Simulation summary

Sc2SnN (R-3m) was studied in HSE06, where its calculated band gap equals 0.00 eV.
The (100) surface of Pt2CuAl (I4/mmm) (8.0 Å film) was studied in r2SCAN, where its surface energy equals 2.07 J/m2.
Within r2SCAN, a neutral O vacancy in NiSbO2 (C2221) (32-atom cell) is found to have a mean outward shift of the defect site's first shell of neighbours of -0.268 Å and a largest shift of a host atom of 0.826 Å.
Within SG4, FeRhSe2 (P-4m2) is found to have a density of states within about 0.4 eV of the Fermi level of 0.667 states/eV per atom.
Within BEEF-vdW, TiMnPd6Zn8 (I4/mmm) (remark: doubtful) is found to have a net magnetic moment of 0.16 μB/atom.
Within HSE06, a Sb-on-Se substitution (SbSe) in MgCd3SeTe3 (Amm2) (1 in 4) is found to have a calculated widest gap near the Fermi level of 1.333 eV and a calculated gap between filled and empty levels of 0.000 eV.
Within MS-B86bl, V5Mo4Rh(101) surface (P4/mmm) (11.9 Å film) is found to have a density of states within about 0.2 eV of the Fermi level of 0.945 states/eV per atom.
Within r²SCAN+rVV10, a neutral Se-on-Hf antisite (SeHf) in HfPtSe2Te2 (P-3m1) (24-atom cell) (remark: doubtful) is found to have a density of states within about 0.4 eV of the Fermi level of 0.203 states/eV per atom.
Within HSE06, a neutral Cd vacancy (site 6 of 6) in Cd6HgS5Se2 (R3m) (42-atom cell) is found to have a calculated widest gap near the Fermi level of 1.003 eV and a calculated gap between filled and empty levels of 0.000 eV.
A neutral missing Se atom (VSe) (site 2 of 6) in Mg3Cd5Se8 (Pm) (32-atom cell, from the pure elements) was studied in r2SCAN, where its formation energy equals 3.15 eV.
Within PBEsol, a neutral Te vacancy (site 1 of 2) in Y8SbAs3Te4 (R-3m) (32-atom cell) is found to have a density of states within about 0.4 eV of the Fermi level of 0.399 states/eV per atom.
Within r2SCAN, Si2GeC3 (Cm) is found to have a mean distance from Si to its 4 nearest neighbours of 1.894 Å and a mean distance from Ge to its 4 nearest neighbours of 1.963 Å.